Compound  Symmetry  Method  Computed absorption onset energy minus bandgap [eV]  Direct absorption edge (α = 10 μm⁻¹) [eV]  α_dir(589 nm) [per μm]  Ideal solar cell efficiency for a 0.5 μm thick absorber with direct absorption only [%]
Ca₂Mo₃O₈  No. 2  r²SCAN+U shifted to the HSE06 gap  0.27  3.89  4.7  21.1
Ag₂CrTi₂S₆  No. 12  r²SCAN shifted to the HSE06 gap  0.52  1.84  17  22.3
Ba₂InWO₆  No. 139  r²SCAN+U shifted to the HSE06 gap  1.41  3.00  0.054  3.9
Eu(OH)Cl  No. 186  r²SCAN shifted to the HSE06 gap  0.68  3.37  0.00  4.3
LiAg3F4  Pmn21  r²SCAN shifted to the HSE06 gap  0.35  3.89  0.00  9.4
Nb2Ni3Se8  Pbam  r²SCAN shifted to the HSE06 gap  0.34  1.21  36  16.6
Rb₃RuF₆  No. 2  r²SCAN shifted to the HSE06 gap  4.34  7.36  0.00  0.3
Mn2SiSe4  Pnma  r²SCAN shifted to the HSE06 gap  0.64  3.09  0.0051  8.9
LaPuO2Te  I4mm  r²SCAN shifted to the HSE06 gap  0.07  2.56  0.00  14.1
GaAlSe2  I4/mcm  r²SCAN shifted to the HSE06 gap  1.10  2.47  2.5  6.9
CaAgSbTe3  P21/m  r²SCAN shifted to the HSE06 gap with spin–orbit coupling  0.15  1.61  29  27.0
Cs₂GeTe₄  No. 62  r²SCAN+rVV10 shifted to the HSE06 gap  0.05  1.61  30  29.9
FrRbAu₂  No. 38  r²SCAN shifted to the HSE06 gap  0.10  1.03  27  0.4
Ag₃RuCl₂F₆  No. 12  r²SCAN shifted to the HSE06 gap  0.15  1.18  0.070  23.8
BaSr₂SnS₄  No. 74  r²SCAN+rVV10 shifted to the HSE06 gap  0.07  3.44  0.00  7.1
RbAgInBr₆  No. 5  r²SCAN+rVV10 shifted to the HSE06 gap  0.08  1.27  23  23.2